formula; system; theory; remark; result
amorphous In-Ga-Zn oxide (In:Ga:Zn = 5:1:6); "12 O atoms (those within 4 Å of the defect) at interstitial H (charge -1; as H on metal; nearest metals Zn at 1.6 Å, In at 2.0 Å, In at 3.3 Å, In at 3.3 Å and Zn at 3.4 Å)"; r2SCAN; "not checked against measurements; a learned potential made the glass; usually not the lowest form at this charge; without the cell's charged background, about 0.2 eV higher per unit of positive charge"; average initial-state O 1s BE shift vs. the same atoms in the defect-free cell 0.06 eV
bare (111)-oriented Rh; band of the antisymmetric C-H stretch of CH3 bonded to Al and Rh (2 modes per cell) at the reacting site before the step Cl* + AlMe2* → AlMe2Cl (earlier: AlMe2Cl monomer dissociates at its bond to Cl), 1.0 nm² per periodic cell; r2SCAN+rVV10; -; "⟨d⟩ of the stretching bonds 1.098 Å; Cartesian spring constant between the bonded atoms along the internuclear axis 28.9 eV/Å²"